formula  space group  theory  result
Tb2S3  Pnma  r²SCAN  11 component of the elastic stiffness tensor in Voigt notation 116 GPa; 12 component of the elastic stiffness tensor in Voigt notation 59.0 GPa; 13 component of the elastic stiffness tensor in Voigt notation 68.9 GPa; 22 component of the elastic stiffness tensor in Voigt notation 168 GPa; 23 component of the elastic stiffness tensor in Voigt notation 55.8 GPa; 33 component of the elastic stiffness tensor in Voigt notation 131 GPa
Sc2Te3  Fdd2  r2SCAN+rVV10  11 component of the elastic stiffness tensor in Voigt notation 87.0 GPa; 12 component of the elastic stiffness tensor in Voigt notation 25.6 GPa; 13 component of the elastic stiffness tensor in Voigt notation 18.6 GPa; 22 component of the elastic stiffness tensor in Voigt notation 71.6 GPa; 23 component of the elastic stiffness tensor in Voigt notation 33.4 GPa; 33 component of the elastic stiffness tensor in Voigt notation 36.7 GPa
Bi2Sc6As  P-62m, hexagonal  r²SCAN  11 component of the elastic stiffness tensor in Voigt notation 144 GPa; 12 component of the elastic stiffness tensor in Voigt notation 46.9 GPa; 13 component of the elastic stiffness tensor in Voigt notation 47.5 GPa; 33 component of the elastic stiffness tensor in Voigt notation 126 GPa; 44 component of the elastic stiffness tensor in Voigt notation 55.5 GPa
Mo5As4  I4/m  r²SCAN  11 component of the elastic stiffness tensor in Voigt notation 264 GPa; 12 component of the elastic stiffness tensor in Voigt notation 138 GPa; 13 component of the elastic stiffness tensor in Voigt notation 96.8 GPa; 33 component of the elastic stiffness tensor in Voigt notation 266 GPa; 44 component of the elastic stiffness tensor in Voigt notation 104 GPa; 66 component of the elastic stiffness tensor in Voigt notation 114 GPa
Cu3PO4F3  R3, rhombohedral  r²SCAN  15 component of the elastic stiffness tensor in Voigt notation -1.9 GPa
Pt6CoMo  C2/m, monoclinic  r²SCAN  46 component of the elastic stiffness tensor in Voigt notation -15.9 GPa
Ba7MnFe6F34  C2/m  r2SCAN+U  11 component of the elastic stiffness tensor in Voigt notation 98.5 GPa; 12 component of the elastic stiffness tensor in Voigt notation 45.5 GPa; 13 component of the elastic stiffness tensor in Voigt notation 37.6 GPa; 22 component of the elastic stiffness tensor in Voigt notation 88.7 GPa; 23 component of the elastic stiffness tensor in Voigt notation 37.2 GPa; 33 component of the elastic stiffness tensor in Voigt notation 87.1 GPa
KSi2O4(OH)  C2/m  r²SCAN  11 component of the elastic stiffness tensor in Voigt notation 73.6 GPa; 12 component of the elastic stiffness tensor in Voigt notation 16.1 GPa; 13 component of the elastic stiffness tensor in Voigt notation 13.8 GPa; 22 component of the elastic stiffness tensor in Voigt notation 64.6 GPa; 23 component of the elastic stiffness tensor in Voigt notation 26.8 GPa; 33 component of the elastic stiffness tensor in Voigt notation 55.4 GPa
ZrTe5 (zirconium pentatelluride)  Cm, monoclinic  r2SCAN+rVV10  46 component of the elastic stiffness tensor in Voigt notation 0.3 GPa
Ga2In5Sr  Immm, orthorhombic  r²SCAN  11 component of the elastic stiffness tensor in Voigt notation 55.4 GPa; 12 component of the elastic stiffness tensor in Voigt notation 30.8 GPa; 13 component of the elastic stiffness tensor in Voigt notation 35.4 GPa; 22 component of the elastic stiffness tensor in Voigt notation 60.8 GPa; 23 component of the elastic stiffness tensor in Voigt notation 30.5 GPa; 33 component of the elastic stiffness tensor in Voigt notation 70.5 GPa
Nb5Ni  Cmmm  r²SCAN  44 component of the elastic stiffness tensor in Voigt notation 45.0 GPa; 55 component of the elastic stiffness tensor in Voigt notation 36.5 GPa; 66 component of the elastic stiffness tensor in Voigt notation 71.8 GPa
Sr2IrAgAl4  Amm2  r²SCAN  11 component of the elastic stiffness tensor in Voigt notation 101 GPa; 12 component of the elastic stiffness tensor in Voigt notation 42.8 GPa; 13 component of the elastic stiffness tensor in Voigt notation 28.9 GPa; 22 component of the elastic stiffness tensor in Voigt notation 139 GPa; 23 component of the elastic stiffness tensor in Voigt notation 23.6 GPa; 33 component of the elastic stiffness tensor in Voigt notation 78.0 GPa
C9H16O5Si2  C2/c  r2SCAN+rVV10  46 component of the elastic stiffness tensor in Voigt notation 1.2 GPa
Mg3Ir4Si  I4/mmm  r²SCAN  11 component of the elastic stiffness tensor in Voigt notation 348 GPa; 12 component of the elastic stiffness tensor in Voigt notation 121 GPa; 13 component of the elastic stiffness tensor in Voigt notation 123 GPa; 33 component of the elastic stiffness tensor in Voigt notation 290 GPa; 44 component of the elastic stiffness tensor in Voigt notation 107 GPa; 66 component of the elastic stiffness tensor in Voigt notation 110 GPa
Ti6C3ON2  C2/m, monoclinic  r²SCAN  11 component of the elastic stiffness tensor in Voigt notation 532 GPa; 12 component of the elastic stiffness tensor in Voigt notation 133 GPa; 13 component of the elastic stiffness tensor in Voigt notation 135 GPa; 22 component of the elastic stiffness tensor in Voigt notation 526 GPa; 23 component of the elastic stiffness tensor in Voigt notation 150 GPa; 33 component of the elastic stiffness tensor in Voigt notation 517 GPa
InAu3Mg  Cm, monoclinic  r²SCAN  46 component of the elastic stiffness tensor in Voigt notation -9.1 GPa
V2ZrSr3O9  C2, monoclinic  r2SCAN+U  46 component of the elastic stiffness tensor in Voigt notation 7.8 GPa
Ba2(CO3)F2  Pbcn  r²SCAN  44 component of the elastic stiffness tensor in Voigt notation 27.4 GPa; 55 component of the elastic stiffness tensor in Voigt notation 18.7 GPa; 66 component of the elastic stiffness tensor in Voigt notation 26.6 GPa
ZnAl2Se4  Fd-3m  r²SCAN  11 component of the elastic stiffness tensor in Voigt notation 105 GPa; 12 component of the elastic stiffness tensor in Voigt notation 61.1 GPa; 44 component of the elastic stiffness tensor in Voigt notation 57.7 GPa
Zn3Ca2Ge  Pmc21, orthorhombic  r²SCAN  44 component of the elastic stiffness tensor in Voigt notation 30.6 GPa; 55 component of the elastic stiffness tensor in Voigt notation 36.5 GPa; 66 component of the elastic stiffness tensor in Voigt notation 58.1 GPa
SiS2 (silicon disulfide)  P21/c, monoclinic  r2SCAN+rVV10  44 component of the elastic stiffness tensor in Voigt notation 26.8 GPa; 55 component of the elastic stiffness tensor in Voigt notation 7.7 GPa; 66 component of the elastic stiffness tensor in Voigt notation 11.0 GPa; 15 component of the elastic stiffness tensor in Voigt notation 3.9 GPa; 25 component of the elastic stiffness tensor in Voigt notation -5.4 GPa; 35 component of the elastic stiffness tensor in Voigt notation -12.1 GPa
Sn2RuSc8  Immm, orthorhombic  r²SCAN  11 component of the elastic stiffness tensor in Voigt notation 139 GPa; 12 component of the elastic stiffness tensor in Voigt notation 43.6 GPa; 13 component of the elastic stiffness tensor in Voigt notation 42.1 GPa; 22 component of the elastic stiffness tensor in Voigt notation 128 GPa; 23 component of the elastic stiffness tensor in Voigt notation 50.4 GPa; 33 component of the elastic stiffness tensor in Voigt notation 127 GPa
AgMgGd  P-62m, hexagonal  r²SCAN  11 component of the elastic stiffness tensor in Voigt notation 84.1 GPa; 12 component of the elastic stiffness tensor in Voigt notation 38.7 GPa; 13 component of the elastic stiffness tensor in Voigt notation 52.1 GPa; 33 component of the elastic stiffness tensor in Voigt notation 75.8 GPa; 44 component of the elastic stiffness tensor in Voigt notation 31.8 GPa
AlGeP  P3m1, trigonal  r²SCAN  11 component of the elastic stiffness tensor in Voigt notation 163 GPa; 12 component of the elastic stiffness tensor in Voigt notation 48.4 GPa; 13 component of the elastic stiffness tensor in Voigt notation 37.6 GPa; 33 component of the elastic stiffness tensor in Voigt notation 173 GPa; 44 component of the elastic stiffness tensor in Voigt notation 45.9 GPa; 14 component of the elastic stiffness tensor in Voigt notation -13.5 GPa